## IrPtSn4 (#123), -1.6% biaxial strain parallel to (001)
DFT (PBEsol) results
strain energy E_s: 4.912 meV/atom
⟨σ_∥⟩ (tension positive): -2.665 GPa

## AlAu6Mo (#123)
PET-OMat-S (machine-learned potential) results
remark: not the ground state; without LO-TO splitting
highest optical phonon frequency at Γ: 164 cm^-1